Simulation summary

- Ta₈Ru₃Cd [P4/mmm, No. 123]: r²SCAN+SOC density of states within about 0.4 eV of the Fermi level 0.780 states/eV per atom
- NiRhTe [F-43m]: SOGGA density of states within about 0.2 eV of the Fermi level 1.025 states/eV per atom, mean Fermi velocity 3.998 10⁵ m/s, elastic constant C11 154.7 GPa, elastic constant C12 159.7 GPa, elastic constant C44 -7.46 GPa
- Sn4Se3Te, sheet, +0.75% biaxial strain in its plane: HSE06 hybrid DFT computed band gap 1.53 eV
- SnBr₂ [Pnma, No. 62], [001] axis strained uniaxially by -1.5%: rev-vdW-DF2 mean electron mass 0.52 m_e
- K₂ZrTaC₆ [Fm3̄m, No. 225]: DFT (PBEsol) (remark: doubtful) density of states within about 0.2 eV of the Fermi level 0.614 states/eV per atom
- C₃H₅AuFN [P2₁/m, No. 11]: SevenNet-l3i5+D3(BJ) (machine-learned potential) lowest optical phonon at the zone centre (negative if imaginary) 37.75 cm⁻¹
- Pt₂Al₃ [P3̄m1, No. 164], [112̄0] axis strained uniaxially by -1%: EV93 density of states within about 0.2 eV of the Fermi level 0.173 states/eV per atom
- VTe [Cmcm], -2% biaxial strain in the (001) plane: HSE06 hybrid DFT computed band gap 0.66 eV
- monoclinic Ba₂BiTaO₆, [100] axis strained uniaxially by -1%: DFT (PBEsol) volume 15.5 Å³/atom
- Y₂BiO₂ [I4/mmm, No. 139], [100] axis strained uniaxially by +2.4%: HSE06 hybrid DFT computed band gap 0.00 eV; vs measured: unstrained Y2BiO2 (I4/mmm): band gap = 0 eV (a metal, no gap)
- Mg2C [Fm-3m], -2.25% biaxial strain in the (001) plane, other dimensions held: optB88-vdW computed band gap 0.77 eV
- In₃ScO₆ [R3̄, No. 148], strained +3.6% in shear between [112̄0] and [0001]: DFT (PBEsol) (remark: doubtful) hole mass (harmonic mean over directions) 2.148 m_e
- In5GaP5As [Pmm2]: GFN1-xTB (tight binding) volume 25.9 Å³/atom
- Ta4NbMo5 [P4/mmm]: vdW-DF-C09 computed band gap 0.00 eV
- Cr₂Fe [Fmmm, No. 69]: r2SCAN meta-GGA computed band gap 0.00 eV
- BeCdHgTe₃ [P3m1, No. 156]: HSE06 hybrid DFT computed smallest direct gap 1.231 eV, hole mass (harmonic mean over directions) 0.212 m_e
- AgAuAl [Amm2, No. 38]: r2SCAN meta-GGA energy of formation -0.20 eV/atom
- pyrite-type GeN₂: TASK mean electron mass 0.51 m_e
- KNdO₂ [R3̄m, No. 166]: MS-PBEl largest spin moment on one atom 2.697 μB
- HgCN2 [P21/c]: MS0 (remark: doubtful: it includes the strain energy of another functional's geometry) energy of formation 0.51 eV/atom; vs measured: HgCN2 (phase not stated): formation enthalpy = 276 kJ/mol (298 K)
- MnPdPtO₆ [P3̄1c, No. 163], non-spin-polarized: r2SCAN meta-GGA (remark: doubtful: it includes the strain energy of another functional's geometry) energy relative to the ferromagnetic start 2442 meV per Mn atom
- GePtS₃Se [Pm, No. 6]: rev-vdW-DF2 (remark: without LO-TO splitting) top optical phonon 334 cm-1
- YHf₂Al₄ [I4/mmm, No. 139], +1.6% biaxial strain parallel to (001): BEEF-vdW volume 20.7 Å³/atom
- Nb₂Pt₂Se₅Te₃ [P3m1, No. 156]: r²SCAN+rVV10 density of states within about 0.4 eV of the Fermi level 0.415 states/eV per atom, shear modulus (Hill average) 23.98 GPa, Young's modulus (Hill average) 59.61 GPa, elastic constant C11 129.1 GPa, elastic constant C12 35.79 GPa, elastic constant C13 20.24 GPa
- Pb2LiCuS2F2 [P-4m2]: r2SCAN meta-GGA (remark: doubtful) hole mass (harmonic mean over directions) 1.415 m_e
- Pb₂Se₃ [R3̄c, No. 167], +0.5% biaxial strain parallel to (0001): r²SCAN+rVV10 density of states within about 0.2 eV of the Fermi level 0.806 states/eV per atom, energy relative to the unstrained cell 0.190 meV/atom, mean in-plane stress, positive in tension 0.218 GPa
- Kr [Fm3̄m, No. 225], under an applied pressure of 4 GPa: r2SCAN meta-GGA onset of strong absorption (10 per μm) 9.162 eV, reflectance at 589 nm 5.074 %, refractive index at 589 nm 1.581, extinction coefficient at 589 nm 0.000, refractive index at 193 nm 1.715, extinction coefficient at 193 nm 0.000; vs measured: Kr (solid, Fm-3m) at ambient pressure: refractive index = 1.367 (at 589 nm, 67 K)
- CoFe3N4 [Pc]: PBEsol+DMFT largest lasting moment of a d shell in the paramagnet 0.288 μB, largest instantaneous moment of a d shell 1.861 μB, mass enhancement of the quasiparticles 1.403
- YCuO₃ [Pm3̄m, No. 221]: DFT (PBEsol) density of states within about 0.2 eV of the Fermi level 0.204 states/eV per atom, shear modulus (Hill average) 89.01 GPa, Young's modulus (Hill average) 232.9 GPa, elastic constant C11 379.9 GPa, elastic constant C12 114.1 GPa, elastic constant C44 67.71 GPa
- Ba₃PbW₂O₆F₈ [P1, No. 1], same cell size and shape as Ba₃CaW₂O₆F₈: DFT (PBEsol) computed band gap 3.36 eV
- B2 PbS, under an applied pressure of 6 GPa: vdW-DF3-opt1 (remark: doubtful) density of states within about 0.2 eV of the Fermi level 0.368 states/eV per atom
- ordered Si₀.₅Sn₀.₅ [P3̄m1, No. 164], [112̄0] axis strained uniaxially by -2%: CHGNet 0.3.0 (machine-learned potential) energy relative to the unstrained cell 1.657 meV/atom, uniaxial stress, positive in tension -0.933 GPa